tetragonal NiAu<sub>4</sub>In (P4/mmm), in the NiAu<sub>4</sub>Ag lattice
functional: r2SCAN
density of states within about 0.2 eV of the Fermi level: 0.444 states/eV per atom

cubic MoNi<sub>2</sub> (Fd-3m)
functional: r²SCAN+rVV10
density of states within about 0.2 eV of the Fermi level: 1.125 states/eV per atom

monoclinic Nb<sub>2</sub>Mo<sub>3</sub> (C2/m)
functional: mBEEF
density of states within about 0.2 eV of the Fermi level: 0.544 states/eV per atom

Zr2SSeTe2 (Imm2)
functional: HSE06
density of states within about 0.2 eV of the Fermi level: 0.118 states/eV per atom

fcc Ir, biaxially strained by -0.8% in the (111) plane
functional: HSE06
density of states within about 0.2 eV of the Fermi level: 0.702 states/eV per atom
mean Fermi velocity: 9.704 10⁵ m/s

ZnZr (P-3m1), on the lattice of MgZr
functional: AM05
density of states within about 0.2 eV of the Fermi level: 1.010 states/eV per atom
mean Fermi velocity: 2.856 10⁵ m/s

Rh2Zr3Cd (Fmmm)
functional: TPSS
density of states within about 0.2 eV of the Fermi level: 0.901 states/eV per atom

monoclinic Ti<sub>2</sub>Pd<sub>3</sub> (C2/m)
functional: HSEsol
density of states within about 0.2 eV of the Fermi level: 0.475 states/eV per atom

tetragonal Sc<sub>3</sub>Au<sub>2</sub>Cu (P4/mmm)
functional: PBEsol
density of states within about 0.2 eV of the Fermi level: 0.746 states/eV per atom
shear modulus (Hill average): 41.31 GPa
Young's modulus (Hill average): 110.2 GPa
elastic constant C11: 143.3 GPa
elastic constant C12: 95.02 GPa
elastic constant C13: 91.08 GPa

hexagonal Zr<sub>3</sub>CuPtNiAl<sub>3</sub> (P-6)
functional: HSE06
remark: doubtful: the average over energy may be far from the value at the Fermi level itself, and can even change the other way
density of states within about 0.2 eV of the Fermi level: 0.374 states/eV per atom

Ni3Sn (P63/mmc), -1.2% uniaxial strain along [1-100]
functional: vdW-DF-cx
density of states within about 0.2 eV of the Fermi level: 0.577 states/eV per atom

orthorhombic PbGe<sub>5</sub> (Imm2)
functional: HSE06
density of states within about 0.2 eV of the Fermi level: 0.020 states/eV per atom
shear modulus (Hill average): 42.43 GPa
Young's modulus (Hill average): 102.8 GPa
Poisson's ratio (Hill average): 0.212
longitudinal speed of sound in a polycrystal: 4.335 km/s
transverse speed of sound in a polycrystal: 2.621 km/s

Ru7Al2 (P-3m1), on the lattice of Fe7Al2
functional: LDA
density of states within about 0.2 eV of the Fermi level: 0.955 states/eV per atom
largest spin moment on one atom: 0.001 μB

Ti2MnFeRu4 (I4/mmm)
functional: HSE06
density of states within about 0.2 eV of the Fermi level: 0.351 states/eV per atom
spin polarisation near the Fermi level: 62.12 %
largest spin moment on one atom: 3.930 μB

B2 RhAl (Pm-3m)
functional: GW (G₀W₀@PBEsol)
density of states within about 0.2 eV of the Fermi level: 0.228 states/eV per atom
mean Fermi velocity: 5.802 10⁵ m/s

cubic TiTaNb<sub>2</sub> (Fm-3m)
functional: LDA
density of states within about 0.2 eV of the Fermi level: 1.748 states/eV per atom
mean Fermi velocity: 4.286 10⁵ m/s
shear modulus (Hill average): 26.37 GPa
Young's modulus (Hill average): 75.36 GPa
elastic constant C11: 230.6 GPa
elastic constant C12: 150.1 GPa

tetragonal CaTiPt<sub>2</sub>Al (I-4m2)
functional: OFR2
density of states within about 0.2 eV of the Fermi level: 0.856 states/eV per atom

rhombohedral Ir<sub>2</sub>NiAg<sub>2</sub> (R-3m)
functional: LDA
density of states within about 0.2 eV of the Fermi level: 0.939 states/eV per atom
spin polarisation near the Fermi level: -7.48 %
largest spin moment on one atom: 0.132 μB

tetragonal TiAg<sub>2</sub>In<sub>4</sub> (P4/mmm)
functional: PBEsol
density of states within about 0.2 eV of the Fermi level: 0.432 states/eV per atom
shear modulus (Hill average): 34.27 GPa
Young's modulus (Hill average): 90.27 GPa
elastic constant C11: 134.3 GPa
elastic constant C12: 40.84 GPa
elastic constant C13: 67.09 GPa

β-Ti<sub>3</sub>Au (Pm-3n)
functional: WC
density of states within about 0.2 eV of the Fermi level: 0.954 states/eV per atom

CaLaIn4 (Imm2)
functional: HSE06
density of states within about 0.2 eV of the Fermi level: 0.439 states/eV per atom

monoclinic Au<sub>2</sub>Ag<sub>3</sub> (C2/m)
functional: LDA
density of states within about 0.2 eV of the Fermi level: 0.247 states/eV per atom

tetragonal BaCa<sub>4</sub>Mg (P4/mmm)
functional: HSE06
remark: doubtful: it relaxed to a cell whose proportions differ from the given one's by over 8%
density of states within about 0.2 eV of the Fermi level: 0.796 states/eV per atom

Ti5Ru (Cmmm), +3% uniaxial strain along [100]
functional: PBEsol
density of states within about 0.2 eV of the Fermi level: 1.292 states/eV per atom
energy relative to the unstrained cell: 7.691 meV/atom
uniaxial stress, positive in tension: 5.110 GPa